Computed values

- monoclinic Li3Nb2VCo3Al3 in Cc: PET-OMat-S (machine-learned potential) Debye temperature ΘD from the average sound velocity 485.1 K
- tetragonal Co2NiPt7Pd2 in I4mm: PET-OMat-S (machine-learned potential) Debye temperature ΘD from the average sound velocity 284.6 K
- tetragonal Zn2SiGeP4 in I-4: HSE06 hybrid DFT Debye temperature ΘD from the average sound velocity 470.4 K
- CaYS2 in C2/m: DFT (PBEsol) Debye temperature ΘD from the average sound velocity 442.2 K
- Ag3MnF7 in Cm: DFT (PBEsol) Debye temperature ΘD from the average sound velocity 189.1 K
- orthorhombic Mn2Fe3Al3 in Immm: r2SCAN meta-GGA Debye temperature ΘD from the average sound velocity 698.1 K
- monoclinic Y8ZnAl2 in C2/m: DFT (PBEsol) Debye temperature ΘD from the average sound velocity 250.4 K
- monoclinic CsIBr in Cm: r2SCAN meta-GGA Debye temperature ΘD from the average sound velocity 66.57 K
- orthorhombic W2BC2 in Imm2: PET-MAD-S 1.6 (machine-learned potential) Debye temperature ΘD from the average sound velocity 486.4 K
- orthorhombic Cs2LiSb in Cmcm: PET-MAD-S 1.6 (machine-learned potential) Debye temperature ΘD from the average sound velocity 117.9 K
- orthorhombic MgZnSiO4 in Imma: rigid-ion Morse (force field) Debye temperature ΘD from the average sound velocity 637.6 K
- HfTa5W6 in Immm: DFT (PBEsol) Debye temperature ΘD from the average sound velocity 265.6 K